Calculated properties

crystal & case & method & remark & result \\
\hline
α-cristobalite SiO2(101) with 4.9 single silanols per nm² & reaction O-H* + AlH3(NEtMe2) → O-AlH2(NEtMe2)* + H2 (first ligand exchange), 1.63 nm² cell & transition-state theory on HSE06-D3(BJ)//r2SCAN+rVV10 with a CCSD(T) cluster correction & r2SCAN+rVV10 missed its lab check on barriers & base-10 log of the elementary-step rate constant, in s⁻¹, from the adsorbed initial state at 100 °C 4.7; base-10 log of the elementary-step rate constant, in s⁻¹, from the adsorbed initial state at 200 °C 6.3; base-10 log of the elementary-step rate constant, in s⁻¹, from the adsorbed initial state at 300 °C 7.3; base-10 log of the elementary-step rate constant, in s⁻¹, from the adsorbed initial state at 400 °C 8.0 \\
NH2/NH-terminated β-Si3N4(0001) (6.0 NH2/nm², 6.0 NH/nm²) & etch step (*N)2(*NH)GeF + HCl(g) → (*N)2GeClF···*NH2 (HCl adding across the Ge-N back bond (to *NH); Ge in place of the reacting Si atom), simulation box with 1.50 nm² in-plane area & transition-state theory on HSE06-D3(BJ)//r2SCAN+rVV10 & r2SCAN+rVV10 missed its lab check on barriers; a higher saddle may lie on the way; a proton is already shared or passed in the adsorbed state & log base 10 of the per-second reaction rate constant of the adsorbed species at 25 °C -7.8; log base 10 of the per-second reaction rate constant of the adsorbed species at 250 °C 1.2; log base 10 of the per-second reaction rate constant of the adsorbed species at 600 °C 6.0 \\